First-principles data

F|Ge1Si1|H at −1% strain with 15×10¹² holes per cm² by VASP (PBE, rigid bands) → bandgap Stark shift 73 meV